Simulation summary

bare TiN(100) surface relative to an amorphous Si₃N₄ surface with NH₂ and NH densities of 4.3 and 4.3 nm⁻², initial uptake of bis(N,N'-diisopropylacetamidinato)cobalt with no inhibitor, P_prec = 10 Pa by transition-state theory on optB88-vdW//r²SCAN+rVV10 (no better than guessing on published processes) (remark: r2SCAN+rVV10 missed its lab check on sticking probabilities; first steps on ideal surfaces, not a film's selectivity; one patch of a glass that a learned potential made; the slab has a lower form; this approach missed its lab check on selectivity; uptake on Si3N4 may be too high; uptake on TiN(100) may be too high) -> base-10 logarithm of the TiN(100)-to-Si₃N₄ uptake rate ratio at 150 °C 0.8, base-10 logarithm of the TiN(100)-to-Si₃N₄ uptake rate ratio at 250 °C 1.1, base-10 logarithm of the TiN(100)-to-Si₃N₄ uptake rate ratio at 350 °C 1.5